Simulation summary

Compound	Symmetry	Theory	Remark	Formation energy [eV per atom]
NaCa₂Nb₃O₁₀	P4/mmm	PBEsol	doubtful: it includes the strain energy of another functional's geometry	-2.8
Al₂B₄N₅As	P3m1	MACE-MPA-0 (machine-learned potential)	doubtful: it includes the strain energy of another functional's geometry	-0.3